crystal  space group  theory  result
CuAlSe2  R3m  DFT-LDA  near-Fermi-level density of states (DOS, window half-width ≈ 0.2 eV) 0.085 states/eV per atom; relative energy E_rel (reference: I-42d structure) 94.51 meV per atom
Ga3ZnZr2  R-3m  r2SCAN meta-GGA  a 5.257 Å; lattice parameter c 12.65 Å; calculated density 7.521 g/cm³; mean nearest-neighbour (NN) spacing 2.745 Å